Within r2SCAN shifted to the HSE06 gap, Na$_3$PtIn$_3$O$_8$ (space group R-3m) is found to have a static refractive index n(0) of 1.96, an ε$_∞$ of 3.83, a 589 nm refractive index of 2.01, a static electronic birefringence of 0.153, a birefringence Δn at 589 nm of 0.171 and a V-number of 26.

C$_{14}$H$_{28}$N$_{12}$O$_{10}$ (space group P-1) was studied in r2SCAN+rVV10, where its computed band gap equals 4.7 eV.